Simulation summary

SevenNet-l3i5 (machine-learned potential) run on Ba4Ti3O10 (Cmce), -2.25% uniaxial strain along [010], other dimensions held finished: elastic strain energy = 4.633 meV atom⁻¹, uniaxial stress (tension positive) = -4.781 GPa